[r2SCAN] Nd6Mg3O2N2Se6F2 (P-1, #2), (111) facet: surface energy γ = 0.6 J/m^2
[r2SCAN with the RPA's correction] NaTiSi2O6 pyroxene (C2/c, #15), neutral O monovacancy: oxygen vacancy energy E_vac with the random-phase approximation (RPA) correction = 5.83 eV
[r2SCAN+rVV10] Mn4GaSe4S4 (F-43m, #216) (remark: the magnetic order is undecided): maximum local magnetic moment = 3.43 Bohr magnetons, saturation magnetic polarisation J_s = 0.00 T
[r2SCAN+rVV10] MgZnAs2 (P21/c): theoretical density = 4.85 g cm⁻³, energy above the convex hull of competing phases = 73 meV atom⁻¹, E_coh = 2.78 eV/atom
[RPBE] Rb3Cr7O12 (C2/m), (101) surface: adsorption energy of atomic hydrogen at the GGA-RPBE level = -0.53 eV
[r2SCAN] Sc3CoSb2 (Pnma, #62), (013) facet: vacuum work function = 3.7 eV
[r2SCAN] Rb6Cu3MnTa2Se4S8 (Fddd): cell volume per atom = 29 Å³ per atom
[r2SCAN] Li2B6C15N3 (P-62m, #189): theoretical density = 2.00 g cm⁻³, energy above the convex hull of competing phases = 79 meV atom⁻¹, E_coh = 6.84 eV/atom, Fermi-level density of states = 0.13 per eV per atom
[RPBE] VNi12CuZn2 (P4/mmm, #123), (114) facet: adsorption energy of atomic nitrogen at the GGA-RPBE level = -0.58 eV
[r2SCAN] Ti5PbC4 (P63/mmc, #194): formation energy = -0.9 eV/atom
[HSE06 with spin-orbit coupling where it matters, averaged at 300 K, over all directions] PbI2 (Fd-3m, #227), carriers: holes: avg. m_h* at the HSE06 level = 2.78 m_e
[r2SCAN] BaZrP2 (I4/mcm, #140): magnetization M = 0.0 Bohr magnetons per atom